Ir(CH2CHCH2)(CO)3* → Ir(CH2CCH2)(CO)3* + H* on Ir(211) precovered with 7.7 NH/nm², 1.82 nm² of surface per periodic cell; optB88-vdW//rev-vdW-DF2 (remark: the same calculation in rev-vdW-DF2 missed its lab check on clean surfaces' barriers; an adsorbed state may be short-lived; it may split as it lands; the barrier may be far too high, as the path may not begin at the reactant's lowest pose); activation barrier relative to the adsorbed reactant 0.60 eV
the reaction Al(CH3)2Cl* → Al(CH3)Cl* + CH3* on Al/Cu-terminated θ-CuAl2(101); RPBE//rev-vdW-DF2; activation barrier relative to the adsorbed reactant 0.49 eV; E_TS − E(gas-phase reactant) 0.02 eV
the reaction Si2Cl6* → SiCl2SiCl3* + Cl* on Si-terminated CoSi2(111) precovered with 3.4 (Cp) per nm², 1.49 nm² cell; optB88-vdW//rev-vdW-DF2 (remark: the same calculation in rev-vdW-DF2 missed its lab check on clean surfaces' barriers; the surface itself rearranges; the search may have missed a lower arrangement of the layer; the barrier may be too low, as DFT didn't follow the whole path); activation barrier relative to the adsorbed reactant 1.27 eV; E_TS − E(gas-phase reactant) 0.49 eV
the reaction SiH3N(CH3)2* → SiH2N(CH3)2* + H* on Si-terminated tetragonal MoSi2(112) precovered with 3.6 (Cp) per nm², 1.65 nm² cell; r²SCAN+rVV10//rev-vdW-DF2 (remark: the same calculation in rev-vdW-DF2 missed its lab check on clean surfaces' barriers; the layer rearranges into a higher form than its reference, and a lower one may exist; the search may have missed a lower arrangement of the layer); activation barrier relative to the adsorbed reactant 1.09 eV; E_TS − E(gas-phase reactant) 0.65 eV
reaction Ru(dmbd)(CO)3* → Ru(CH3C(CH2)C(CH2)CH2)(CO)3* + H* on Ru(10-15) precovered with 5.9 O per nm², 1.69 nm² cell, dmbd: 2,3-dimethylbutadiene; rev-vdW-DF2 (remark: this method missed its lab check on clean surfaces' barriers; the barrier may be too high, as the path starts above the reactants' lowest state; the layer rearranges into a higher form than its reference, and a lower one may exist; the search may have missed a lower arrangement of the layer); activation barrier relative to the adsorbed reactant 1.14 eV; E_TS − E(gas-phase reactant) -2.09 eV
the reaction Ni(Me-amd)2* → Ni(Me-amd)* + Me-amd* on Al/Ni-terminated NiAl(110) precovered with 1.8 CH3CH(CH2)CH3 per nm², 1.64 nm² cell, Me-amd: N,N'-dimethylacetamidinate; optB88-vdW//rev-vdW-DF2 (remark: the same calculation in rev-vdW-DF2 missed its lab check on clean surfaces' barriers); activation barrier relative to the adsorbed reactant 0.89 eV; E_TS − E(gas-phase reactant) -2.97 eV
the reaction HF* → F* + H* on Ru/Si-terminated CsCl-type RuSi(110) precovered with 10.3 F per nm², 0.97 nm² cell; RPBE//rev-vdW-DF2 (remark: the surface itself rearranges; the layer rearranges into a lower form than its reference; the layer has a lower arrangement that the search missed; the barrier may be too high, as the path starts above the reactants' lowest state; counts from the reactant's rearranged layer; the top may be too high, as its layer is in a higher form than the reactant's; the search may have missed a lower arrangement of the layer; may include a further rebuilding of the surface; the layer is metastable; a lower path, on which other bonds change too, may exist); activation barrier relative to the adsorbed reactant 1.93 eV
CN* → C* + N* on the Al-terminated (10-11) surface of Ni2Al3; r²SCAN+rVV10//rev-vdW-DF2 (remark: the same calculation in rev-vdW-DF2 missed its lab check); activation barrier relative to the adsorbed reactant 1.75 eV
the reaction OH* → H* + O* on Si-terminated Mo3Si(110) precovered with 11.8 O per nm², 1.35 nm² cell; RPBE//rev-vdW-DF2 (remark: the surface itself rearranges; the layer has a lower arrangement that the search missed; the layer rearranges into a higher form than its reference, and a lower one may exist); activation barrier relative to the adsorbed reactant 1.89 eV
reaction Rh(hfac)(CO)* → Rh(hfac)* + CO* on Rh(100), hfac: hexafluoroacetylacetonate; rev-vdW-DF2 (remark: this method missed its lab check); activation barrier relative to the adsorbed reactant 0.46 eV
AlH2(C5H5)(ads) → AlH(C5H5)(ads) + H(ads) on CoAl(110) with mixed Al/Co termination; r²SCAN+rVV10//rev-vdW-DF2 (remark: the same calculation in rev-vdW-DF2 missed its lab check; an adsorbate's ring lies on the surface, and has nearly left its metal; the slab's lower magnetic state isn't used); activation barrier relative to the adsorbed reactant 0.05 eV
the reaction Mo(CH2CHCH2)4* → Mo(CH2CHCH2)3* + CH2CHCH2* on Mo(110) precovered with 11.4 H per nm², 1.75 nm² cell; optB88-vdW//rev-vdW-DF2 (remark: the same calculation in rev-vdW-DF2 missed its lab check on clean surfaces' barriers); activation barrier relative to the adsorbed reactant 1.06 eV; E_TS(covered) − E_TS(clean), both relative to the gas phase 1.39 eV
CH2C(CH2)NC(CH2)N* → CH2C(CH2)N* + CH2CN* on the Ni/Si-terminated NiSi(010) surface (b < a < c); rev-vdW-DF2 (remark: this method missed its lab check; the surface itself rearranges; the barrier may be too low, as DFT didn't follow the whole path); activation barrier relative to the adsorbed reactant 0.69 eV
reaction RuCp2* → Ru(cyclo[CCHCHCHCH])(Cp)* + H* on Al/Ru-terminated RuAl(110); rev-vdW-DF2 (remark: this method missed its lab check); activation barrier relative to the adsorbed reactant 0.25 eV; E_TS − E(gas-phase reactant) -0.61 eV
reaction Al(CH3)2Cl* → Al(CH3)Cl* + CH3* on Al-terminated γ-TiAl(110) precovered with 6.6 I per nm², 1.37 nm² of surface per periodic cell; optB88-vdW//rev-vdW-DF2 (remark: the same calculation in rev-vdW-DF2 missed its lab check on clean surfaces' barriers; the surface itself rearranges; the layer rearranges into a higher form than its reference, and a lower one may exist; an adsorbed state may be short-lived; the saddle has no imaginary mode on a rigid slab; may include a further rebuilding of the surface); activation barrier relative to the adsorbed reactant 2.43 eV
Al(CH3CH(CH2)CH3)2I* → Al(CH3CH(CH2)CH3)2* + I* on the Al-terminated D0₂₃ ZrAl3(110) surface; RPBE//rev-vdW-DF2; activation barrier relative to the adsorbed reactant 0.07 eV; E_TS − E(gas-phase reactant) -0.18 eV
the reaction Mo(N(CH3)2)3* → Mo(N(CH3)2)2* + N(CH3)2* on Si-terminated Mo5Si3(110); optB88-vdW//rev-vdW-DF2 (remark: the same calculation in rev-vdW-DF2 missed its lab check); activation barrier relative to the adsorbed reactant 0.00 eV
reaction Cu(Cp)* → Cu(cyclo[CCHCHCHCH])* + H* on Al/Cu-terminated η2-CuAl(001) (axes b < c < a); r²SCAN+rVV10//rev-vdW-DF2 (remark: the same calculation in rev-vdW-DF2 missed its lab check); activation barrier relative to the adsorbed reactant 1.50 eV
reaction Si3H8* → SiH3SiH2* + SiH3* on Si-terminated MnP-type RhSi(011) (axes b < a < c) precovered with 10.1 F per nm², 1.58 nm² of surface per periodic cell; r²SCAN+rVV10//rev-vdW-DF2 (remark: the same calculation in rev-vdW-DF2 missed its lab check on clean surfaces' barriers; the surface itself rearranges; the layer rearranges into a lower form than its reference; the layer has a lower arrangement that the search missed; counts from the reactant's rearranged layer; the top may be too high, as its layer is in a higher form than the reactant's; may include a further rebuilding of the surface; only an estimate, as no saddle converged); activation barrier relative to the adsorbed reactant 1.51 eV
reaction Hf(N(CH3)2)2(Cp)* → Hf(N(CH3)2)2* + (Cp)* on Si-terminated HfSi(210) (axes b < c < a); optB88-vdW//rev-vdW-DF2 (remark: the same calculation in rev-vdW-DF2 missed its lab check; DFT didn't follow the whole path); activation barrier relative to the adsorbed reactant 1.40 eV
SiCl4* → SiCl3* + Cl* on Co-precovered Co/Si-terminated CoSi(100) (20.5 Co/nm²), 1.17 nm² of surface per periodic cell; r²SCAN+rVV10//rev-vdW-DF2 (remark: the same calculation in rev-vdW-DF2 missed its lab check on clean surfaces' barriers; the energy of spin polarization is rev-vdW-DF2's; the slab's lower magnetic state isn't used; further bonds break past the saddle); activation barrier relative to the adsorbed reactant 0.25 eV; E_TS − E(gas-phase reactant) -0.67 eV
dissociation of adsorbed CH3C(O)CC(CH3)O into CH3CCC(CH3)O* and O* on the Al/Rh-terminated (110) surface of RhAl at an O precoverage of 5.9 nm⁻², 1.01 nm² of surface per periodic cell; RPBE//rev-vdW-DF2 (remark: the surface itself rearranges); activation barrier relative to the adsorbed reactant 1.00 eV; E_TS − E(separately adsorbed products) 1.08 eV; E_TS(covered) − E_TS(clean), both relative to the gas phase 0.04 eV